DFT results

| crystal | symmetry | functional | theoretical difference between the direct and fundamental band gaps (LAK) [eV] |
|---|---|---|---|
| ScAsTe | Pnma | LAK | 0.07 |
| Ga2SnTe | I-42d | LAK | 0.00 |